With TASK, we obtain for a Si dangling bond (backed by three Si, a centre of the Pb family) with added OH near the interface of SiO₂ layer on Si(001) (model no. 3) (Si side of interface 1, d = 0.9 Å) (remark: one site in one model; one charge is only metastable; a lower structure may be missing; the passivant also bonds to other atoms; includes a wider rearrangement of the stack; its rebonding leaves an atom further out short of a bond; its depth differs with its charge; the same calculation in HSE06 missed its lab check) a transition level above valence band of Si (+2/0) of -1.06 eV and a transition level above valence band of Si (+1/0) of -1.88 eV.